Calculations on α-MnSO4 with PBE+U yield a computed least direct gap of 4.66 eV.
Calculations on KBaB5O9 (P21/c) with B3LYP yield a computed least direct gap of 6.87 eV.
With rev-vdW-DF2, we obtain for BiPS4 (Ibca) a computed least direct gap of 1.40 eV.
Calculations on YbCl2 (Pbca) with r2SCAN, corrected for spin-orbit coupling yield a computed least direct gap of 0.81 eV.